Calculated properties

WCl6 + O2 + CH3OH thermal ALD of W on an W(110) substrate, reactants dosed in the order listed, doses: 10 Pa for 2 s then 100 Pa for 10 s then 100 Pa for 10 s, with 5 s purges / a mean-field microkinetic model on RPBE//rev-vdW-DF2 (worse than guessing on published processes) (remark: this model missed its lab check; saturation is unsure, as dense layers rebuild the surface; no growth of W, with solid W17O47 favoured; that may be false, as this functional puts deposition too far uphill) / net W growth per cycle (400 °C): 0.00 atoms/nm²